Simulation summary

Formula	Space group	Functional	Remark	B/G	Compressional wave velocity [km/s]	Shear wave velocity [km/s]	Average sound velocity [km/s]	Debye temp. [K]	Minimum lattice thermal conductivity [W/(m·K)]
tetragonal Zr$_3$CuZn$_2$	P4/mmm	r2SCAN	metallic, and in good metals electrons carry most of the heat	3.48	4.71	2.15	2.42	275	0.73
wolframite-type MnReO$_4$	-	r2SCAN+U	-	2.16	5.31	2.84	3.17	420	1.2
tetragonal Ba$_4$Ca$_3$Mg	P4/mmm	r2SCAN	metallic, and in good metals electrons carry most of the heat	1.98	2.76	1.52	1.69	135	0.23
SrIrPdGa2	P4/nmm	r2SCAN	metallic, and in good metals electrons carry most of the heat	5.05	3.88	1.54	1.74	193	0.54
tetragonal Fe$_5$Co	P4/mmm	r2SCAN	metallic, and in good metals electrons carry most of the heat	2.25	6.03	3.19	3.56	469	1.3
triclinic (C$_4$H$_{10}$O$_2$N)Cl·H$_2$O	P1	r2SCAN+rVV10	-	1.96	4.26	2.35	2.61	379	1.2
tetragonal CeMgPa$_2$O$_8$	I-4m2	r2SCAN	-	3.06	5.82	2.78	3.12	400	1.2
tetragonal Ti$_3$S	P4$_2$/n	r2SCAN	metallic, and in good metals electrons carry most of the heat	1.90	7.20	4.00	4.46	539	1.4